Simulation summary

At the HSE level, Cu₂HgGeTeS₃ in Cm shows a volume of 22.2 Å³ per atom.

At the r²SCAN level, CaLu2Te4 in P2/m shows a volume of 33.6 Å³ per atom.

According to r²SCAN+rVV10, Zr₃Bi₂Te in Cmcm has a volume of 24.4 Å³ per atom.

At the r²SCAN+rVV10 level, CuMgO₂ in C2/m shows a volume of 9.7 Å³ per atom.

According to r²SCAN, HeW₄₄Mo₂₀ in Cm (non-spin-polarized) has a volume of 15.7 Å³ per atom.

At the r²SCAN+rVV10 level, Pb₆GeO₈ in F4̄3m shows a volume of 20.5 Å³ per atom.

According to r²SCAN, LaCuGa₂ in Cmmm has a volume of 20.4 Å³ per atom.

According to HSE, Ba₂V₂O₇ in P1̄ has a volume of 16.7 Å³ per atom.

At the r²SCAN level, Mn2Fe3Al4 in P-31m (no spin) shows a volume of 11.5 Å³ per atom.

At the r²SCAN level, Sr₃Ga₂O₆ in P2₁/c shows a volume of 16.3 Å³ per atom.

At the r²SCAN+D4 level, Ge₂As₂Te₅ in P3̄m1 shows a volume of 27.4 Å³ per atom.

According to r²SCAN, Ni₃P₂ in C2/m has a volume of 11.7 Å³ per atom.

At the r²SCAN+U level, GdMo₅O₈ in P2₁/c shows a volume of 12.7 Å³ per atom.

At the r²SCAN level, NaYMg₃₀O₃₂ in P4/mmm shows a volume of 9.6 Å³ per atom.

At the r²SCAN+rVV10 level, In₁₆PbAs₁₅ in I4̄3m (non-spin-polarized) shows a volume of 28.7 Å³ per atom.

According to r²SCAN, Zn₃BeSe₄ in P4̄3m has a volume of 21.3 Å³ per atom.